Simulation summary

[TASK on r2SCAN geometries] 4H-SiC (P63mc) doped with arsenic to 1.3×10²¹ cm⁻³ (2.78% of the silicon sites), ordered array of neutral impurities on quasi-cubic (k) sites, 4 nearest-neighbor C, pure host's r2SCAN lattice, local symmetry 3m, spin-orbit coupling neglected (remark: the same calculation in HSE06 missed its lab check; another form is close in energy, and other methods may prefer it): optical effective mass along c (undoped host with as many electrons in rigid bands) = 0.631 m_e, optical effective mass perpendicular to c (undoped host with as many electrons in rigid bands) = 0.369 m_e
[LAK on r2SCAN geometries] low-density amorphous InGaZnO4 (5.24 g/cm³), O atom (bonded to 2 In, 1 Ga and 1 Zn; 2.41 Å from the defect) at an O vacancy (charge +2; the missing O was bonded to 2 In and 2 Zn; nearest metals In at 2.0 Å, Zn at 2.2 Å, Zn at 2.3 Å, Ga at 3.4 Å and Ga at 3.8 Å) (remark: such values missed their lab check; a learned potential made the glass; includes a lasting rearrangement of the glass): quadrupole coupling C_Q of ¹⁷O = 3.46 MHz
[scalar-relativistic ωB97M-V] two-atom system of uncharged Cr and Ta in free space, state: lowest found, energy reference: free atoms (remark: not checked against measurements): interaction energy (0.3 Å apart) = 9698.7 eV, interaction energy (0.35 Å apart) = 6452.0 eV, interaction energy (0.4 Å apart) = 4379.9 eV, interaction energy (0.45 Å apart) = 3041.8 eV, interaction energy (0.5 Å apart) = 2168.6 eV, interaction energy (0.6 Å apart) = 1170.7 eV
[r2SCAN] HfSiO4 (space group I41/amd), Si on Hf's site next to interstitial H, charge -1, C1 symmetry, local vibrational mode: the 4th highest of 4, mainly a stretch of O-Si, in a phonon gap (remark: its lab check passed, but had no case like this): isotope shift of the harmonic wavenumber (³⁰Si in place of ²⁸Si at the defect's Si) = -5.0 cm-1, isotope shift of the harmonic wavenumber (¹⁸O in place of ¹⁶O at an O 1.72 Å from the defect's Si) = -13.9 cm-1